HISS run on nitrogen-on-oxygen substitutional defect in amorphous indium-gallium-zinc oxide (In:Ga:Zn molar ratio of 2:3:1), at an O site originally bonded to Ga at 1.81 Å, Ga at 1.87 Å, In at 2.25 Å (remark: a learned potential made the glass; not checked against measurements, and a related check on crystals missed; a single hole may be bound too weakly; one site in one model) finished: correlation energy U = -0.26 eV
DFT-r2SCAN run on interstitial indium near the interface between amorphous Al2O3 and the underlying amorphous InGaZn4O7, 0.7 Å into the amorphous InGaZn4O7 from interface 2, bonded to 5 O at charge +3, bonded to 5 O at charge +1 (remark: one site in one model; includes a wider rearrangement of the stack; the defect moves or rebonds away from this site; not converged with the cell's size; the same calculation in HSE06 missed its lab check) finished: effective correlation energy U_eff at charge state +2 = -4.56 eV